r2SCAN+rVV10 run on a free-standing (101) film of 8 cation layers cut from non-polar orthorhombic (Pbcn) HfO2, indexed on a 4.9 × 5.7 × 5.2 Å cell, with 2 H2O taken up on each face per 41 Å² cell (remark: not checked against measurements; sensitive to the arrangement of H; the k-mesh can miss a band edge) finished: Eea relative to the bulk conduction-band edge (mean of both sides) = 1.73 eV